We ran DD-PBE0 on F on O's site in amorphous InGaZnO4 (at an O site originally bonded to Ga at 1.82 Å, Zn at 2.01 Å, In at 2.11 Å) (remark: a learned potential made the glass; not checked against measurements; one site in one model; the ion has left its site, so it's more like an interstitial near a neutral vacancy) and found that its transition level ε(−1/+1) measured down from the CBM is 0.05 eV.